LuCu4Al [Cmmm]
functional: r2SCAN meta-GGA
electron occupation of the 3p subshell per aluminum atom: 2.8
band center ε_3p − E_F of occupied Al states: -3.31 eV

C1 Cl1 Eu1 O2 [C2/m, #12]
functional: r2SCAN meta-GGA
electron occupation of the 5d subshell per europium atom: 0.9
europium 5d band centre (filled states only, valence band top at zero): -5.91 eV
electron occupation of the 4f subshell per europium atom: 6.8
europium 4f band centre (filled states only, valence band top at zero): -0.15 eV
electron occupation of the 2p subshell per carbon atom: 1.5
carbon 2p band centre (filled states only, valence band top at zero): -8.30 eV

Ba3 Mn1 N3 [P63/m, #176]
functional: r2SCAN meta-GGA
electron occupation of the 5p subshell per barium atom: 6.0
band center ε_5p − E_F of occupied Ba states: -13.67 eV
electron occupation of the 3d subshell per manganese atom: 5.3
band center ε_3d − E_F of occupied Mn states: -3.36 eV
electron occupation of the 2p subshell per nitrogen atom: 4.3
band center ε_2p − E_F of occupied N states: -3.42 eV

Tl2InPaSe4 [P2/m]
functional: r²SCAN+rVV10
electron occupation of the 6d subshell per protactinium atom: 2.6
electron occupation of the 5f subshell per protactinium atom: 1.7
band center ε_5f − E_F of occupied Pa states: -1.47 eV
electron occupation of the 4p subshell per selenium atom: 4.4
band center ε_4p − E_F of occupied Se states: -3.24 eV